| Compound | Space group | Case | Functional | Remark | Result |
|---|---|---|---|---|---|
| gaseous Ru(PF3)2⁺ | - | cation of: bis(trifluorophosphine)ruthenium | ωB97M-V//ωB97X-D3(BJ) | - | spin multiplicity of the lowest electronic state 2 |
| amorphous In-Ga mixed oxide with a molar In-to-Ga ratio of 2:1 | - | O atom (bonded to 2 In and 1 Ga; 3.40 Å from the defect) at an O vacancy holding two H (charge +2; as one H on metal and a hydroxyl; the missing O was bonded to 3 In and 1 Ga; nearest metals In at 2.1 Å, Ga at 2.1 Å, In at 2.4 Å, In at 2.6 Å and In at 3.3 Å) | r2SCAN | such values missed their lab check; a learned potential made the glass | nuclear quadrupole coupling constant C_Q of ¹⁷O 4.16 MHz; quadrupolar asymmetry 0.35 |
| SiO2(101) surface (α-cristobalite) bearing 4.9 OH/nm² as single silanols | - | reaction O-SiMe2(NMe2)* + NH2 → O-SiMe2(NMeCH2)* + NH3 (hydrogen abstraction by a radical; following O-H* + SiMe2(NMe2)2 → O-SiMe2(NMe2)* + HNMe2; the grafted Si is bonded to one O of the surface), A = 1.63 nm² per surface cell | ωB97M-V//r2SCAN+rVV10 with a CCSD(T) cluster correction | not checked against measurements; depends on whether the radical takes a hydrogen bond | activation energy from the adsorbed state 0.35 eV; apparent barrier referenced to separated reactants 0.29 eV; reverse barrier from the adsorbed products 1.00 eV; overall barrier height, largest energy difference between any state and a later, higher one, counting desorption 0.35 eV |
| BH3 adsorbed on the W (110) facet | - | - | RPBE//rev-vdW-DF2 | the same calculation in rev-vdW-DF2 missed its lab check on binding energies | ΔG_ads (harmonic approximation, 200 °C, 10 Pa) -1.43 eV; ΔG_ads (harmonic approximation, 300 °C, 10 Pa) -1.18 eV; ΔG_ads (harmonic approximation, 400 °C, 10 Pa) -0.93 eV |
| Si | - | Na–B defect pair (Na(i)–B(Si)), charge 0, atom: Na with 1 B at 2.36 Å and 9 Si at 2.48 to 2.77 Å, part of the defect | PBEsol ΔSCF on r2SCAN geometries | such values missed their lab check, which had only other elements; one k-point can split like atoms by about 0.3 eV | Na 1s BE shift referenced to the Na_i defect with charge +1 -0.57 eV |
| wurtzite Al0.75Sc0.25N with charge-compensating vacancies on 4.17% of cation sites and 4.17% of N sites | - | zero stress, one Al34Sc12N46 special quasirandom structure (SQS) | r2SCAN+rVV10 | - | effective coordination number of Al 3.9; average bond distance of Al to its bonded neighbors 1.895 Å; effective coordination number of Sc 4.0; average bond distance of Sc to its bonded neighbors 2.079 Å; effective coordination number of N 3.7; average bond distance of N to its bonded neighbors 1.926 Å |
| gas-phase reaction Si(OMe)3(StBu) → Si(OMe)3 + StBu | - | - | a collision-limit estimate on CCSD(T)//PBE0-D3(BJ) | not checked against measurements | upper bound on log10(k∞/s⁻¹) at 200 °C -23.5; upper bound on log10(k∞/s⁻¹) at 300 °C -15.8; upper bound on log10(k∞/s⁻¹) at 400 °C -10.5 |
| first transition state in the aqueous cleavage of the Ge-H bond of Ge(GeH3)(OH)2-H (a cluster model of germanium) by water | - | 3 further explicit waters, in pure water, associative path; at this point: Ge-O forms and 2 H transfers | ωB97M-V/SMD//B3LYP-D4 | - | Wiberg bond index of the Ge–H bond to the leaving group 0.89; IAO charge on the central Ge atom 1.04 e; IAO charge on the leaving H -0.13 e; Wiberg bond index of the forming Ge–O bond 0.43 |
| addition channel of the gas-phase MoO2F2 + CH4 reaction leading to Mo(CH3O)(OH)F2 | - | - | r2SCAN-D4 on a saddle from the learned potential OrbMol-v2 | not checked against measurements; DFT didn't confirm this saddle | relative electronic energy ΔE of the singlet TS (separated reactants as zero) 305.1 kJ/mol |
| a-In–Ga–Zn–O with cation ratio In:Ga:Zn = 1:3:6 | - | O atom (bonded to 1 In, 1 Ga and 2 Zn; 2.92 Å from the defect) at an O vacancy holding one H (charge -1; as H on metal; the missing O was bonded to 1 In, 1 Ga and 2 Zn; nearest metals Ga at 1.9 Å, Zn at 2.0 Å, Zn at 2.3 Å, In at 2.9 Å and Zn at 3.5 Å) | HSE06 on r2SCAN geometries | such values missed their lab check; a learned potential made the glass; it may ionize in a larger cell; metals trap two of the electrons, and in HSE06 such forms are almost never as stable as charge +1 | nuclear quadrupole coupling constant C_Q of ¹⁷O -2.08 MHz |
| a-In–Ga–Zn–O with cation ratio In:Ga:Zn = 2:2:1 | - | Ga atom (bonded to 5 O at 1.90 to 2.02 Å), quenched sample no. 3, free of defects | LAK on r2SCAN geometries | such values missed their lab check; a learned potential made the glass | gallium-71 quadrupolar coupling C_Q 9.9 MHz |
| Si2ON2 | Cmc21, orthorhombic | Si-site Mg (Mg(Si)) | r2SCAN | this charge state isn't settled | dNN(Mg–O) at q = -1 1.82 Å; magnitude of the Mg displacement from its lattice site for defect charge -1 0.26 Å |